crystal & functional & remark & result \\
\hline
amorphous Si-N (33 at.% N, balance Si, density 2.723 g/cm³) & r2SCAN+rVV10 & a learned potential made the glass; this method failed its lab check; its conductivities tend to be low & AF thermal conductivity at 600 K 1.04 W/mK \\
amorphous Zr0.57Hf0.31Sr0.12O1.88 & r2SCAN with HSE06's shift & a learned potential made the glass & theoretical optical gap E_opt from Tauc extrapolation 5.259 eV; refractive index (633 nm) 2.079 \\
non-crystalline B0.55Ge0.23P0.22Ox & r2SCAN+rVV10 & a learned potential made the glass & mass per unit volume 2.586 g cm⁻³; Young modulus 40.330 GPa; ⟨CN_cation⟩ 3.615; average bond distance 1.521 Å; formation energy E_f -2.251 eV/atom \\
amorphous Ta0.58Bi0.19Ti0.16Hf0.07O2.2 & r2SCAN+rVV10 & a learned potential made the glass; this method failed its lab check; its conductivities tend to be low & AF thermal conductivity at 100 K 0.340 W/mK; AF thermal conductivity at 150 K 0.468 W/mK; AF thermal conductivity at 200 K 0.563 W/mK; AF thermal conductivity at 250 K 0.633 W/mK; AF thermal conductivity at 400 K 0.751 W/mK; AF thermal conductivity at 500 K 0.789 W/mK \\
amorphous silicon aluminum strontium oxynitride (Al/(Si+Al+Sr) = 0.39, Sr/(Si+Al+Sr) = 0.12, N/(N+O) = 0.09) & a learned potential & - & density (d) 2.819 g cm⁻³; atomic number density 73.538 atoms/nm³; ⟨CN_cation⟩ 4.455 \\
amorphous Al36B25Si22Ge17 oxide & r2SCAN+rVV10 & a learned potential made the glass & harmonic specific heat at 500 K 0.917 J/g·K; harmonic specific heat at 600 K 0.974 J/g·K \\
amorphous silicon strontium oxynitride (Sr/(Si+Sr) = 0.16, N/(N+O) = 0.74) & r2SCAN+rVV10 & a learned potential made the glass; this method failed its lab check; its conductivities tend to be low & AF thermal conductivity at 600 K 1.18 W/mK \\
amorphous Ta0.54Lu0.35Al0.11O2.04 & r2SCAN+rVV10 & a learned potential made the glass & optical dielectric constant 4.08; static dielectric constant (electronic + ionic) 17.3 \\